monoclinic gallia, complex formed by a substitutional Cl impurity at the O site and a substitutional Be impurity at the Ga site (ClO–BeGa) | HSE06 | (2+/1+) level relative to the valence band maximum 0.34 eV | (2+/1+) level's depth below the conduction band minimum 3.84 eV | (1+/0) level relative to the valence band maximum 0.56 eV | (1+/0) level's depth below the conduction band minimum 3.63 eV
Al2Sr3As4 [C2/c, No. 15], substitutional Si impurity at the Al site (SiAl), growth conditions most conducive to defect formation | r2SCAN+rVV10 with HSE06 band edges | formation energy in the +1 charge state with the Fermi level at the valence band maximum -0.08 eV | formation energy in the -1 charge state with the Fermi level at the valence band maximum 2.83 eV
YSbF8 (001) [P2_1/m, No. 11], terminated by a half layer of F, with a half layer of F and Sb beneath | r2SCAN | displacement of surface fluorine atoms away from the middle of the slab 0.01 Å
beta-copper monoselenide (010), Cu-terminated, with a half layer of Se, 2 Cu and 2 Se beneath | r2SCAN | E_vac − EF 4.98 eV
Ga7BN8 [Cm, No. 8], N-on-Ga antisite defect (NGa), crystallographic site 4b, atomic coordinates (0.27, 0.25, 0.51) | DD-RSH-CAM (remark: further charges may be stable) | photoluminescence linewidth at 300 K for recombination of a valence-band hole with the defect in charge state 0 0.53 eV
CdMgSe2 [R3m, No. 160], missing Mg atom (VMg) | r2SCAN+rVV10 with HSE06 band edges | ZPL of the conduction-band-to-defect transition (initial charge state -1) 0.97 eV | reorganisation energy λ for electron capture by a centre of charge -1 0.53 eV | mean phonon energy of the q → q − 1 electron-capture transition with q = -1 24 meV | Huang–Rhys factor (lower bound) for electron capture in the -1 charge state 22.6 | classical NMP barrier (e⁻ capture, initial charge state -1) 0.09 eV | emission maximum assuming radiative electron capture by a center of charge -1 0.44 eV
In2NiGd (001) [Cmcm, No. 63], In-terminated, with GdNi beneath | r2SCAN | displacement of surface indium atoms away from the middle of the slab -0.06 Å
Cd2GeP4 [Pnma, No. 62] | r2SCAN with HSE06 band edges | p-type Fermi-level pinning energy relative to the valence band maximum -0.37 eV | n-type Fermi-level limit below the conduction band edge 0.14 eV
K2Mg2AsP [P4mm], As vacancy, in the growth that favours it most | r2SCAN+rVV10 with HSE06 band edges | ΔHf (EF = E_VBM + Eg/2) 1.04 eV
BiY3O7 (001) [P-1, No. 2], terminated by a half layer of Bi, with O beneath, from the bulk band edges | r2SCAN | electron affinity (EA) 3.61 eV
InAl3Sb4 [P-43m], Al vacancy | HSE06 | (2-/3-) level relative to the valence band maximum 0.88 eV | (2-/3-) level's depth below the conduction band minimum 0.62 eV
ZnGe0.357Si0.643As2 [I-42d], random alloy | r2SCAN | average Ge–As nearest-neighbor distance 2.43 Å | average Si–As nearest-neighbor distance 2.37 Å
C54-titanium disilicide, dilute Mo impurity | r2SCAN (remark: it replaces Ti; with a chemical potential of -1.59 eV for the replaced atom) | ΔH_sol (elemental solute reference) -1.45 eV
Pt2La5O12 (100) [C2/m, No. 12], terminated by 2 La, with 2 O beneath | r2SCAN | E_vac − EF 2.96 eV
Ba2Mn3Sb2O2 [I4/mmm], neutral O vacancy, O-rich | r2SCAN | energy of formation 4.82 eV
stibnite-type BiSbSe3, substitutional Tb impurity at the Bi site (TbBi) | r2SCAN+rVV10 with HSE06 band edges | zero-phonon transition energy for hole capture by the q = +1 defect 0.81 eV | dFC (hole capture, initial charge state +1) 0.61 eV | mean energy of the phonons coupled to hole capture by a centre of charge +1 3 meV | Huang–Rhys factor S (lower bound, hole capture, q = +1) 222.2 | classical energy barrier for hole capture by multiphonon emission at charge +1 0.02 eV
tetragonal sodium tetrathiophosphate (100) [P-42_1c, No. 114], S-terminated, with S and Na3P beneath | r2SCAN | surface energy per unit area 0.32 J m⁻²
BaGe3 (0001) [P6_3/mmc, No. 194], BaGe3-terminated, with BaGe3 beneath | r2SCAN | E_vac − EF 3.20 eV
Sr2Mg0.25Ca0.75WO6 [I4/m, No. 87], randomly mixed alloy | r2SCAN (remark: The cell didn't keep the structure that is given, since the atoms of one kind of site moved 0.35 Å together, so its values are those of a distorted form) | E_form -3.03 eV per atom
Ag2BaSiSe4 (001) [I-42m, No. 121], terminated by a half layer of Ag, with 2 Se beneath | r2SCAN+rVV10 | isotropic surface stress f (tensile positive) 0.8 N/m
Ge (germanium), complex formed by a Sn substitutional and a C substitutional (SnGe–CGe) | HSE06 | total magnetic moment in charge state 0 0 Bohr magnetons
Mn5Ge (010) [Cmmm, No. 65], terminated by 2 Mn, with 2 Mn and Mn beneath | r2SCAN | E_vac − EF 4.01 eV
SrBi2O4 [C2/m], (100) surface, ending in Bi over 2 O, from the bulk band edges | HSE06 | electron affinity (EA) 1.49 eV
BiSrO2Br [Cmcm, No. 63], Sr-on-Bi antisite defect (SrBi), growth conditions most conducive to defect formation | r2SCAN with HSE06 band edges (remark: further charges may be stable) | formation energy in the +1 charge state with the Fermi level at the valence band maximum 1.05 eV | formation energy in the 0 charge state with the Fermi level at the valence band maximum 0.93 eV | formation energy in the -1 charge state with the Fermi level at the valence band maximum 2.01 eV